First-principles data

amorphous InGaZnO4 with a low mass density of 5.53 g cm⁻³, Ga atom (bonded to 5 O at 1.86 to 2.07 Å), defect-free, quenched sample 5 by r²SCAN (remark: such values missed their lab check; a learned potential made the glass) => quadrupole interaction constant C_Q of the ⁷¹Ga nucleus -19.1 MHz, ηQ 0.41